compound  space group  theory  cell volume per atom [Å³/atom]
FeMn3Zr2  C2, No. 5  r2SCAN meta-GGA  15.9